Simulation summary

- Cu3Ca2 in Cmce: r2SCAN d_NN(Cu–Cu) 2.50 Å, nearest-neighbour bond length d(Ca–Cu) 3.01 Å
- W2Y2Si2C in C2/m: r2SCAN avg. Bader charge (Y) 1.71 e, avg. Bader charge (W) 0.24 e, avg. Bader charge (Si) -1.05 e, avg. Bader charge (C) -1.81 e
- SnBaS2 in Pm: r2SCAN+rVV10 effective mass of electrons 0.35 m_e
- Ag2YSbS4 in P2/m: r2SCAN with spin–orbit coupling r2SCAN band gap with spin-orbit coupling 0.47 eV